* C4Cl6 (C2/m): DFT (LDA) (remark: doubtful: it relaxed to a cell whose proportions differ from the given one's by over 8%) CBM effective mass 1.24 mₑ